First-principles data

Calculations on Ti on La's site in hexagonal La2O3 in P-3m1 (net spin 1 μB at charge 0 and 0 μB at charge -1, in a metastable form at charge 0) with hybrid DFT (HSE06) (remark: the spin is unsure; a lower electronic state was found; one vibration describes it poorly; the host also self-traps holes; such barriers missed their lab check, and real ones can be far lower) yield an E_b (Marcus), hole capture, q = -1 of 2.01 eV. Calculations on interstitial N in HfZrO4 in Pc (net spin 0 μB at charge +5 and 1 μB at charge +4, in a metastable form at charge +5) with DFT (r2SCAN) (remark: one charge is never the lowest (negative U); an unsure charge correction; one charge would lose its carrier to a band; a lower structure may be missing; the host also self-traps holes; from an extrapolated curve; such barriers missed their lab check, and real ones can be far lower) yield an E_b (Marcus), hole capture, q = +4 of 0.58 eV. Calculations on the point defect N_O in bixbyite indium oxide in Ia-3, No. 206 (μ_tot(q = +1) = 0 μB, μ_tot(q = 0) = 1 μB) with HISS (remark: one charge is never the lowest (negative U); a lower electronic state was found; one vibration describes it poorly; from an extrapolated curve; such barriers missed their lab check, and real ones can be far lower) yield a Marcus activation energy for electron capture by the defect in charge state +1 of 0.20 eV. Calculations on Pt_Si–Sb_Si in silicon-I (μ_tot(q = +1) = 0 μB, μ_tot(q = 0) = 1 μB) with DD-r2SCAN (remark: such barriers missed their lab check, and real ones can be far lower) yield a Marcus activation energy for electron capture by the defect in charge state +1 of 0.44 eV and an E_b (Marcus), hole capture, q = 0 of 0.31 eV. With DFT (r2SCAN), we obtain for Ti on Si's site next to interstitial H in 4H-SiC in P63mc (on the quasi-cubic site of Si, net spin 0 μB at charge +1 and 1 μB at charge 0) (remark: one charge is never the lowest (negative U); one vibration describes it poorly; the carrier changes its orbital on the way; such barriers missed their lab check, and real ones can be far lower) a Marcus activation energy for electron capture by the defect in charge state +1 of 0.02 eV and an E_b (Marcus), hole capture, q = 0 of 0.71 eV. With DD-r2SCAN, we obtain for the point defect N_O in monoclinic zirconia in P2_1/c, No. 14 (3-fold Zr-coordinated O site, mean distance 2.09 Å, total magnetic moment 1 μB for q = +4 and 0 μB for q = +3, metastable configuration for q = +3) (remark: it has rearranged away from the named sites; one charge is never the lowest (negative U); other motions may carry the capture; such barriers missed their lab check, and real ones can be far lower) a Marcus activation energy for electron capture by the defect in charge state +4 of 0.54 eV. Calculations on the point defect Co_Ti in anatase titanium dioxide in I4_1/amd, No. 141 (total spin moment of 3 μB in the +2 charge state and 2 μB in the +1 charge state, with a metastable structure in the +1 charge state) with DD-r2SCAN (remark: the same atoms are lower as another defect; the spin is unsure; the carrier changes its orbital on the way; the host also self-traps holes; such barriers missed their lab check, and real ones can be far lower) yield an E_b (Marcus), hole capture, q = +1 of 0.03 eV. With hybrid DFT (HSE06), we obtain for Mg_Al–V_O in sapphire (alumina) (μ_tot(q = +1) = 0 μB, μ_tot(q = 0) = 1 μB) (remark: such barriers missed their lab check, and real ones can be far lower) a Marcus activation energy for electron capture by the defect in charge state +1 of 1.09 eV, a height of the crossing point above the initial-state minimum in the configuration coordinate diagram, hole capture at q = 0 of 1.00 eV and an E_b (Marcus), hole capture, q = 0 of 0.88 eV.